Simulation summary

We ran DFT-PBEsol on the point defect Co$_{Ni}$ (next to 8 Ni and 4 Ti) in tetragonal TiNi$_6$Ge (P4/mmm) (1 in 24) and found that its density of states N(E) averaged over approximately E$_F$ ± 0.4 eV is 0.683 states/eV per atom.

We ran DFT (r2SCAN) on monoclinic In$_3$Se$_2$S$_2$ (C2/m) and found that its E$_{form}$ is -0.68 eV atom⁻¹.

We ran DFT (r2SCAN) on rhombohedral BaZn$_2$Al (R$\bar{3}$m) and found that its mean atomic volume is 25.1 Å³ per atom.

We ran DFT (LDA) on the point defect Mo$_{Ti}$ in half-Heusler TiPtGe (1 in 8) (remark: doubtful: the moment doesn't fit the electron count, so bands are partly filled on this k-mesh) and found that its total spin magnetic moment of the cell is 1.769 μ_B and its largest on-site spin moment is 0.891 μ_B.